Simulation summary

Compound  Theory  Remark  Result
the reaction Ti(CH3)2Cl2* → Ti(CH3)Cl2* + CH3* on Al-terminated Al3Ti(110)  rev-vdW-DF2  the saddle has no imaginary mode on a rigid slab  transition-state Ti–C bond length for the bond being broken 3.73 Å; net Bader charge of the adsorbate at the transition state -1.80 e; ZPVE correction to the forward barrier height -0.05 eV
reaction TiCpCl* → TiCl* + (Cp)* on Si-terminated TiSi(210) (axes b < c < a)  rev-vdW-DF2  DFT didn't follow the whole path  transition-state Ti–C bond length for the bond being broken 2.32 Å; modulus of the imaginary harmonic frequency of the transition structure on a rigid slab 62 cm⁻¹; net Bader charge of the adsorbate at the transition state -0.10 e; ZPVE correction to the forward barrier height -0.06 eV